First-principles data

Formula, Functional, Remark, Bond dissociation energy at 0 K [eV]
the gas-phase dissociation PtCl2(CO) → PtCl2 + CO, ωB97M-V//ωB97X-D3(BJ), not checked against measurements, 1.49